* SiCl* dissociation to Cl* and Si* on the Rh(100) surface: RPBE//rev-vdW-DF2 (remark: not checked against measurements) reaction energy (each species adsorbed separately) 0.19 eV
* H loss from cyclo[CH2CH2CH2CH2CH2]* to the surface, giving cyclo[CH2CH2CH2CH2CH]* + H*, on Ir(100): r2SCAN+rVV10//rev-vdW-DF2 (remark: not checked against measurements) reaction energy (each species adsorbed separately) -0.58 eV